We ran DFT-HSE06 on L12 Ni3Al (+1.6% biaxial (001) strain at constant perpendicular cell length) (remark: without LO-TO splitting) and found that its highest phonon wavenumber at q = 0 (without LO–TO splitting) is 315 cm⁻¹.